Calculations on V₂TiMoO₈ (Cmm2, No. 35) with DFT (r2SCAN) yield a lattice constant a of 6.495 Å, a lattice constant b of 6.557 Å, a lattice constant c of 5.839 Å, a density of 4.991 g/cm³, a mean distance to the nearest neighbour of 1.918 Å and a shortest distance between two atoms of 1.874 Å.
Calculations on La₂Ag₃CuAl₄ (P-4m2, No. 115) with optB88-vdW yield a formation energy of -0.4 eV/atom.
With DFT (LDA), we obtain for paolovite (Pd₂Sn) a density of states within about 0.4 eV of the Fermi level of 0.355 states/eV per atom.
With WC, we obtain for AgAlSiTe4 (I-4) (remark: doubtful) a hole mass (harmonic mean over directions) of 0.281 m_e.
In experiments on undoped NiWO4 (wolframite, P2/c), the band gap is 2.97 eV. Calculations on substitutional arsenic on the tungsten site (AsW) in nickel tungstate (NiWO₄) (P2/c, No. 13) (with 25% arsenic) with hybrid DFT (HSE06) (remark: not the ground state) yield a calculated widest gap near the Fermi level of 2.051 eV, a calculated gap between filled and empty levels of 0.424 eV, a net spin moment of the cell of 7 μB and a largest spin moment on one atom of 1.735 μB.
Calculations on a neutral Sb-on-As antisite in In2Al2AsSb3 (P1) (32-atom cell) with hybrid DFT (HSE06) yield a calculated widest gap near the Fermi level of 0.962 eV and a calculated gap between filled and empty levels of 0.962 eV.
Calculations on Ba₄Mg₂AsO₅ (C2, No. 5) (near configuration) with hybrid DFT (HSE06) (remark: doubtful: it includes the strain energy of another functional's geometry) yield an interaction energy of the pair (negative for attraction) of -3.733 eV.
Calculations on the (010) facet of Ga₂NP (Cm, No. 8) (film 5.3 angstroms in thickness) with hybrid DFT (HSE06) yield a calculated band gap of 1.8 eV.
With DFT (r2SCAN), we obtain for the (101) facet of Ti₅GaSb₂ (I4/mcm, No. 140) (film 4.6 angstroms in thickness) a density of states within about 0.2 eV of the Fermi level of 1.299 states/eV per atom.
With DFT-PBEsol, we obtain for the (10-10) surface of KBr3 (R-3m) (10.7 Å film) an ionization energy of 5.9 eV.
With HISS, we obtain for ScAu₈Ga₂ (C2/m, No. 12) a calculated band gap of 0.0 eV.
With DFT (r2SCAN), we obtain for the (010) facet of BaRu₂Ge₂ (Fddd, No. 70) (film 13.1 angstroms in thickness) a surface energy of 1.6 J/m2.
With rVV10, we obtain for ordered GeSe₀.₂₅Te₀.₁₂₅S₀.₆₂₅ (Cm, No. 8) a volume of 24 Å³/atom.
Calculations on the (11-20) surface of Y2ZnGa3 (P3m1) (8.7 Å film) with DFT (r2SCAN) yield a density of states within about 0.2 eV of the Fermi level of 0.417 states/eV per atom.
With HISS+SOC, we obtain for the (110) surface of SrPbSe2 (P4/mmm) (15.4 Å film) (remark: doubtful: it includes the strain energy of another functional's geometry) a surface energy of 0.3 J/m2.
With DFT (LDA), we obtain for a neutral missing calcium atom (VCa) in CaCuAs (P31m, No. 157) (vs. pure elements, 27 atoms/cell) (remark: doubtful: it includes the strain energy of another functional's geometry) a formation energy of 3.9 eV.